Simulation summary

uncovered Cu(111) compared with a SiOCH surrogate, methylated amorphous SiO₂ carrying 2.8 Si-bound CH₃ and 1.4 OH per nm², initial uptake of bis(cyclopentadienyl)ruthenium after the inhibitor bis(dimethylamino)dimethylsilane (100 Pa; a full layer wherever it stays), precursor at 10 Pa by transition-state theory on optB88-vdW//r2SCAN+rVV10 (no better than guessing on published processes) (remark: r2SCAN+rVV10 missed its lab check on sticking probabilities; first steps on ideal surfaces, not a film's selectivity; one patch of a glass that a learned potential made; the slab may have a lower form; this approach missed its lab check on selectivity; uptake on Cu(111) may be too high) -> log10[uptake rate on Cu(111) / uptake rate on SiOCH] at 150 °C 18.2, log10[uptake rate on Cu(111) / uptake rate on SiOCH] at 250 °C 13.9, log10[uptake rate on Cu(111) / uptake rate on SiOCH] at 350 °C 11.1